r2SCAN+rVV10 gives the band of the Ge-H stretch of GeH bonded to three Ge (5 modes per cell) at the reacting site before the step Ge-H* + Hf(NEtMe)4 → Ge-Hf(NEtMe)3* + HNEtMe on H-passivated Ge(100)-2×1 surface made up of H–Ge–Ge–H dimers (1.3 nm² cell) (remark: not checked against measurements; this method's intensities are noisy on Si and Ge, and weak ones by twofold or more) an out-of-plane IR intensity per cell of 140 km/mol.
r2SCAN meta-GGA gives a Ga atom (bonded to 4 O; 3.52 Å from the defect) at an O vacancy (charge 0; the missing O was bonded to 2 In, 1 Ga and 1 Zn; nearest metals Ga at 1.8 Å, In at 2.1 Å, In at 2.1 Å, Zn at 2.5 Å and Ga at 3.5 Å) in amorphous In-Ga-Zn oxide (In:Ga:Zn = 5:1:3) (remark: such values missed their lab check; a learned potential made the glass) a ⁷¹Ga quadrupole coupling C_Q (eQV_zz/h) of 8.0 MHz and an asymmetry η$_Q$ of the quadrupole coupling tensor of 0.22.
LAK gives substitutional N on the O site in the TiN(001)/m-ZrO$_2$(010)/TiN(001) MIM stack, O-rich by 5.5 per nm² (4.6 Å from the electrode's outer plane at interface 1, in the monoclinic ZrO2, at a site bonded to 3 Zr, 9.2×10¹³ per cm²) (remark: one site in one model) a charge state at the electrode Fermi level of -1 e, an electron transfer to the electrode from the defect (QTAIM/Bader), number of electrons of -0.35 and a q$_B$(N), the net Bader charge of -1.64 e.
LAK on r2SCAN geometries predicts that an O atom (bonded to 3 In and 1 Zn; 2.68 Å from the defect) at an O vacancy holding one H (charge +1; as H on metal; the missing O was bonded to 3 In and 1 Ga; nearest metals In at 2.1 Å, Ga at 2.2 Å, In at 2.3 Å, In at 2.7 Å and Zn at 3.0 Å) in amorphous In-Ga-Zn oxide (In:Ga:Zn = 4:1:1) (remark: such values missed their lab check; a learned potential made the glass) has a ¹⁷O C_Q of 2.22 MHz.
scalar-relativistic ωB97M-V gives a two-atom system of uncharged Pd and W in free space (lowest electronic state found, relative to the separate atoms) (remark: not checked against measurements; lacks spin-orbit coupling, which matters here) a potential energy of interaction with the atoms 1.1 Å apart of 145.0 eV, a potential energy of interaction with the atoms 1.2 Å apart of 89.13 eV, a potential energy of interaction with the atoms 1.3 Å apart of 54.73 eV, a potential energy of interaction with the atoms 1.4 Å apart of 33.26 eV, a potential energy of interaction with the atoms 1.5 Å apart of 19.94 eV and a potential energy of interaction with the atoms 1.6 Å apart of 11.77 eV.
r2SCAN-D4/SMD//B3LYP-D4 predicts that the HF + SiH(GeH$_3$)$_2$(SiH$_3$) reaction yielding SiF(GeH$_3$)$_2$(SiH$_3$) + H$_2$ in water (undissociated molecules at 1 mol/L in pure water, no explicit solvent) (remark: checked against only a few measurements; the continuum hydrates HF too weakly) has a Gibbs free energy change for the reaction at 25 °C of -74.4 kJ mol⁻¹.
PBEsol at r2SCAN's lattice gives the O$_\text{i}$–In$_\text{Si}$ pair in diamond cubic Si (charge 0, Cs symmetry) a ⟨d(O–Si)⟩ (defect O, 2 neighbors, 64-site cell, 1 k-point) of 1.646 Å.
optB88-vdW//rev-vdW-DF2 predicts that the reaction Mo((CH3)3CN)2(N(CH3)2)2* + O* → Mo((CH3)3CN)2(CH3NCH2)(N(CH3)2)* + OH* on Mo(111) (remark: the same calculation in rev-vdW-DF2 missed its lab check) has an activation energy E$_a$ (reference: reactants adsorbed separately) of 0.61 eV.
optB88-vdW//rev-vdW-DF2 predicts that the reaction Ti(N(CH3)2)2(NH3)* → Ti(N(CH3)2)2(NH2)* + H* on N/Ti-terminated TiN(100) (remark: this method puts whole depositions too far uphill) has a ΔE$_{rxn}$ (species adsorbed separately) of -0.36 eV.
HISS gives O interstitial in 1:3:6 (In:Ga:Zn) amorphous In-Ga-Zn oxide (at a site where it rests at charge 0 as a peroxide ion, with O bonded to Ga at 1.92 Å, Zn at 2.02 Å, and O bonded to Zn at 2.05 Å, Zn at 2.06 Å, In at 2.65 Å) (remark: a learned potential made the glass; not checked against measurements, and a related check on crystals missed; a single hole may be bound too weakly; one site in one model) a (0/-) thermodynamic transition level below the conduction band edge of 1.17 eV, a (-/2-) thermodynamic transition level below the conduction band edge of 2.10 eV, a (0/-) thermodynamic transition level above the valence band edge of 2.25 eV and a (-/2-) thermodynamic transition level above the valence band edge of 1.32 eV.
RPBE on r2SCAN geometries gives Ti-site Ir in amorphous TiSi (mean over sites) (remark: not checked against measurements; a learned potential made the glass) an E$_f$ of the substitutional defect relative to bulk Ir and bulk Ti of -0.04 eV.
DD-r2SCAN gives the point defect Te$_\text{O}$ in low quartz (SiO$_2$) (net spin 2 μB at charge +2 and 1 μB at charge +1, in a metastable form at charge +2) a (2+/+) thermodynamic transition level above the valence band edge of 3.45 eV and a (2+/+) thermodynamic transition level below the conduction band edge of 7.13 eV.
RPBE + Boltzmann transport gives CrB-type NiB (remark: the same calculation in r2SCAN missed its lab check) an electron-phonon resistivity at 373 K along [100] of 18.2 μΩ-cm, an electron-phonon resistivity at 373 K along [010] of 14.4 μΩ-cm, a phonon-limited electrical resistivity along c at 373 K of 12.8 μΩ-cm and a phonon-limited electrical resistivity at 373 K, averaged over directions of 14.8 μΩ-cm.
RPBE//rev-vdW-DF2 gives Al(CH$_3$)Br$_2$* dissociation into AlBr$_2$* and CH$_3$* on W(110) (remark: only an estimate, as no saddle converged; a reactant or product has no intact minimum) a transition-state energy relative to the gas-phase reactant of 0.22 eV.
HSE06 on r2SCAN geometries predicts that Si3Ge (P-4m2) with In on 12.5% of the Ge sites (1.5×10²¹ cm⁻³) (ordered alloy, periodic array of neutral dopants, at the undoped r2SCAN lattice, no spin-orbit coupling) (remark: not checked against measurements) has a retained spectral weight (unfolded band, Fermi surface) of 67 %, a fraction of the band's weight on indium at the Fermi surface of 12 % and a wavefunction weight of the undoped band on the replaced atom at k$_F$ of 4.2 %.
r2SCAN meta-GGA gives vacancy-mediated migration of cobalt in hexagonal VN (No. 187) (on V's site, paired with a vacancy of V) a Q$_B$(Co, TS) from Bader charge analysis of 0.76 e, a m_Co at the TS of 1.70 Bohr magnetons, a V$_{rel}$ (saddle point) of 0.2 Å3, a d$_{min}$(Co-N) at the TS of 1.99 Å and a d$_{min}$(Co-V) at the TS of 2.30 Å.